Computed values

Compound  Symmetry  System  Functional  Result
wurtzite beryllium oxide  P63mc, no. 186  B-B pair (B_{Be}–B_{Be}), charge 0, C1 symmetry, atom: the defect's B with the longer distance to its nearest O, with 3 O and 1 B as neighbours  DFT (r2SCAN)  on-site force constant along the stiffest axis (all other atoms fixed) 35.0 eV/Å²; intermediate principal value of the onsite force-constant tensor Φii (all other atoms clamped) 24.9 eV/Å²; on-site force constant along the softest direction (all other atoms fixed) 16.0 eV/Å²
4H-silicon carbide  P63mc, no. 186  Ti-Si pair (Ti_{Si}–Si_{C}), 4H polytype, charge +1, C3v symmetry, atom: the defect's Si, with 3 Si and 1 Ti as neighbours  DFT (r2SCAN)  on-site force constant along the stiffest axis (all other atoms fixed) 21.9 eV/Å²; intermediate principal value of the onsite force-constant tensor Φii (all other atoms clamped) 21.7 eV/Å²; on-site force constant along the softest direction (all other atoms fixed) 16.0 eV/Å²
wurtzite aluminum nitride  -  Sc-B pair (Sc_{Al}–B_{Al}), charge 0, C1 symmetry, atom: the defect's B, with 4 N as neighbours  DFT (r2SCAN)  on-site force constant along the stiffest axis (all other atoms fixed) 17.9 eV/Å²; intermediate principal value of the onsite force-constant tensor Φii (all other atoms clamped) 15.2 eV/Å²; on-site force constant along the softest direction (all other atoms fixed) 13.1 eV/Å²
h-boron nitride  -  C-Be pair (C_{B}–Be_{B}), at the measured lattice, charge 0, Cs symmetry, atom: the defect's C, with 3 N as neighbours  DFT (r2SCAN)  on-site force constant along the stiffest axis (all other atoms fixed) 70.9 eV/Å²; intermediate principal value of the onsite force-constant tensor Φii (all other atoms clamped) 58.6 eV/Å²; on-site force constant along the softest direction (all other atoms fixed) 21.3 eV/Å²
periclase (magnesium oxide)  -  B-B pair (B_{Mg}–B_{Mg}), charge +2, Ci symmetry, atom: the other of the defect's two B, with 3 O and 3 Mg as neighbours  DFT (r2SCAN)  on-site force constant along the stiffest axis (all other atoms fixed) 45.2 eV/Å²; intermediate principal value of the onsite force-constant tensor Φii (all other atoms clamped) 38.8 eV/Å²; on-site force constant along the softest direction (all other atoms fixed) 17.6 eV/Å²
argutite (germanium dioxide)  -  Si-Sb pair (Si_{Ge}–Sb_{Ge}), charge +1, C2v symmetry, atom: the defect's Si, with 6 O as neighbours  DFT (r2SCAN)  on-site force constant along the stiffest axis (all other atoms fixed) 36.3 eV/Å²; intermediate principal value of the onsite force-constant tensor Φii (all other atoms clamped) 25.4 eV/Å²; on-site force constant along the softest direction (all other atoms fixed) 15.5 eV/Å²
zinc blende Si0.5Ge0.5  F-43m, no. 216  O-P pair (O_{i}–P_{Ge}), an ordered alloy, charge -1, C2v symmetry, atom: the defect's O, with 2 Si as neighbours  DFT (r2SCAN)  on-site force constant along the stiffest axis (all other atoms fixed) 25.0 eV/Å²; intermediate principal value of the onsite force-constant tensor Φii (all other atoms clamped) 12.1 eV/Å²; on-site force constant along the softest direction (all other atoms fixed) 2.95 eV/Å²
hexagonal lanthanum oxide  P-3m1, no. 164  F-Al pair (F_{O}–Al_{La}), charge +1, at a 6-fold site of O, Cs symmetry, atom: the defect's Al, with 4 O as neighbours  DFT (r2SCAN)  on-site force constant along the stiffest axis (all other atoms fixed) 25.3 eV/Å²; intermediate principal value of the onsite force-constant tensor Φii (all other atoms clamped) 25.0 eV/Å²; on-site force constant along the softest direction (all other atoms fixed) 20.4 eV/Å²
anatase titanium dioxide  -  H-Mg pair (H_{i}–Mg_{Ti}), charge -1, C1 but nearly Cs symmetry, atom: the defect's H, with 1 O as neighbours  DFT (r2SCAN)  on-site force constant along the stiffest axis (all other atoms fixed) 45.8 eV/Å²; intermediate principal value of the onsite force-constant tensor Φii (all other atoms clamped) 3.20 eV/Å²; on-site force constant along the softest direction (all other atoms fixed) 1.67 eV/Å²; EZP(H) − EZP(D) in the harmonic approximation 90 meV